{"formula": "Co2HfB2", "sg": "I4/mmm", "xc": "HSE06", "D(E) averaged from about 0.4 eV below to about 0.4 eV above E_F [states/eV per atom]": 0.235}
{"formula": "Sn2AuPd3Sb6", "sg": "R-3", "case": "neutral Sb on the Sn site, 24-atom supercell", "xc": "PBEsol", "D(E) averaged from about 0.4 eV below to about 0.4 eV above E_F [states/eV per atom]": 0.411}
{"formula": "Mg2NbIn", "sg": "P4/mmm", "xc": "r²SCAN", "D(E) averaged from about 0.4 eV below to about 0.4 eV above E_F [states/eV per atom]": 0.360}
{"formula": "AlZn4Au3Sr2", "sg": "C222", "xc": "r²SCAN", "D(E) averaged from about 0.4 eV below to about 0.4 eV above E_F [states/eV per atom]": 0.416}
{"formula": "ditantalum silicide (Ta2Si)", "sg": "I4/mcm", "xc": "PBEsol", "D(E) averaged from about 0.4 eV below to about 0.4 eV above E_F [states/eV per atom]": 0.595}
{"formula": "CuSnBaSe3", "sg": "P2_1/m", "xc": "r²SCAN", "D(E) averaged from about 0.4 eV below to about 0.4 eV above E_F [states/eV per atom]": 0.439}
{"formula": "Cu2AuPt9", "sg": "P4/mmm", "case": "neutral missing Pt atom (site 2 of 4), 48-atom supercell", "xc": "PBEsol", "D(E) averaged from about 0.4 eV below to about 0.4 eV above E_F [states/eV per atom]": 0.946}
{"formula": "SnGa3Pt4Sr2", "sg": "P-4m2", "case": "neutral missing Pt atom (site 1 of 3), 30-atom supercell", "xc": "r²SCAN", "D(E) averaged from about 0.4 eV below to about 0.4 eV above E_F [states/eV per atom]": 0.417}
{"formula": "AlZn2Au4Mg", "sg": "R-3m", "case": "Pb-on-Al substitution, 1 out of 4", "xc": "r²SCAN+rVV10", "D(E) averaged from about 0.4 eV below to about 0.4 eV above E_F [states/eV per atom]": 0.250}
{"formula": "AlNi4Zr5", "sg": "P4/m", "xc": "AM05", "D(E) averaged from about 0.4 eV below to about 0.4 eV above E_F [states/eV per atom]": 0.799}
{"formula": "GaLa3", "sg": "P6_3/mmc", "xc": "r²SCAN+SOC", "D(E) averaged from about 0.4 eV below to about 0.4 eV above E_F [states/eV per atom]": 1.014}
{"formula": "AuCuRu4Sc6", "sg": "I4/mmm", "xc": "LAK", "D(E) averaged from about 0.4 eV below to about 0.4 eV above E_F [states/eV per atom]": 0.443}